First-principles data

Pt3MnLa2As4 (P-4m2), non-spin-polarized; DFT-r2SCAN; mean density of states in a window of roughly ±0.4 eV centred on E_F 0.505 states/eV per atom; energy relative to the FM-initialized state 1601 meV per Mn atom
Zr3NbSe6Te2 (P3m1), in the NbMo3Se6Te2 lattice; r²SCAN+D3(BJ); mean density of states in a window of roughly ±0.4 eV centred on E_F 0.688 states/eV per atom
W4HfSi3C8 (P3m1), (0001) plane strained biaxially by +3%; DFT (LDA); mean density of states in a window of roughly ±0.4 eV centred on E_F 0.499 states/eV per atom
BiSnAu2 (P3m1); DFT-r2SCAN; mean density of states in a window of roughly ±0.4 eV centred on E_F 0.389 states/eV per atom
SrPdFeAs2 (F222), +1.6% uniaxial strain along [001]; DFT-r2SCAN; mean density of states in a window of roughly ±0.4 eV centred on E_F 0.511 states/eV per atom; maximum spin magnetic moment on a single atom 2.913 Bohr magnetons; energy relative to the unstrained structure 0.451 meV atom⁻¹; σ_uniaxial (tensile > 0) 0.519 GPa
W2Re2S5Te3 (P3m1), +1% biaxial strain in the (0001) plane; r²SCAN+D3(BJ); mean density of states in a window of roughly ±0.4 eV centred on E_F 0.370 states/eV per atom; energy relative to the unstrained structure 2.598 meV atom⁻¹; mean in-plane stress σ_∥ (positive = tensile) 2.017 GPa
MoNO5 (C2/c), at 4 GPa; DFT-r2SCAN; mean density of states in a window of roughly ±0.4 eV centred on E_F 0.183 states/eV per atom; spin polarization ratio near the Fermi energy 90.82 %; maximum spin magnetic moment on a single atom 0.888 Bohr magnetons
ZnCu2Sc (P4/mmm), P4/mmm-type order, 33% pairs of dissimilar atoms; DFT-r2SCAN; mean density of states in a window of roughly ±0.4 eV centred on E_F 0.518 states/eV per atom; ΔE relative to the Fm-3m configuration 87.61 meV atom⁻¹
In2Sr3O4Te2 (R-3m), 6 GPa; DFT (LDA); mean density of states in a window of roughly ±0.4 eV centred on E_F 0.273 states/eV per atom
ordered Cu2SnSe0.5S0.5Te2 (Cm), in the Cu4Ge2SeSTe4 lattice; DFT (LDA); mean density of states in a window of roughly ±0.4 eV centred on E_F 0.220 states/eV per atom
Nb3MnSi2Sn2 (P-6m2); DFT-r2SCAN; mean density of states in a window of roughly ±0.4 eV centred on E_F 0.419 states/eV per atom; spin polarization ratio near the Fermi energy -3.80 %; maximum spin magnetic moment on a single atom 2.879 Bohr magnetons
Ti3Ru2Ir (I4/mmm); DFT-r2SCAN; mean density of states in a window of roughly ±0.4 eV centred on E_F 0.869 states/eV per atom
TiTa2Si2C5 (P3m1), P3m1-type order, 20% pairs of dissimilar atoms; DFT-r2SCAN; mean density of states in a window of roughly ±0.4 eV centred on E_F 0.309 states/eV per atom
Sn6Ge5Pb (P3m1); MS0; mean density of states in a window of roughly ±0.4 eV centred on E_F 0.197 states/eV per atom
Zn2Rh4HfMg (I4mm); OFR2; mean density of states in a window of roughly ±0.4 eV centred on E_F 0.367 states/eV per atom
Rh2NiZr (Pmmm); DFT-PBEsol (remark: doubtful: it relaxed to a cell whose proportions differ from the given one's by over 8%); mean density of states in a window of roughly ±0.4 eV centred on E_F 0.967 states/eV per atom